DFT results

KAg [Pm-3m, cubic] by DFT (r2SCAN) → magnetization M 0.00 Bohr magnetons per atom
Ra2MgCl6 [Fm-3m] by r2SCAN+rVV10 → magnetization M 0.00 Bohr magnetons per atom
AsCl5 [R3m, rhombohedral] by r2SCAN+D4 → volumetric mass density 2.27 g/cc, energy relative to competing phases 54 meV/atom
Rb2BaHfO4 [P2/c, monoclinic] by DFT (r2SCAN) → cell volume per atom 18.3 Å3/atom
CoMn2F6 [Pnnm, orthorhombic] by r2SCAN+U → magnetization M 0.00 Bohr magnetons per atom
RbMoF4 [C2, monoclinic] by DFT (r2SCAN) → maximum local magnetic moment 1.21 Bohr magnetons, magnetization 0.00 T, min(E_non-FM) − E_FM -180 meV per magnetic atom
TaW2 [Fmmm, orthorhombic] by DFT (r2SCAN) → shear modulus G 111 GPa, Young's modulus 295 GPa
Sr3AsBr3 [Pm-3m, cubic] by DFT (PBE) → magnetization M 0.00 Bohr magnetons per atom
UNBr [P4/nmm, tetragonal] by HSE06+D3 → formation enthalpy -1.88 eV per atom
RbBiHf2O6 [Cm, monoclinic] by an optimally tuned hybrid with spin-orbit coupling → calculated band gap E_g 5.07 eV
MgHfPt2Sb2 [I-42d] by DFT (PBE) → magnetization M 0.00 Bohr magnetons per atom
Zr3Os3Si2B [P-62m, hexagonal] by DFT (r2SCAN) → formation enthalpy -0.82 eV per atom